First-principles data

[r2SCAN, averaged at 300 K] CaPbS2 [I4_1/amd]: average hole effective mass = 0.28 m0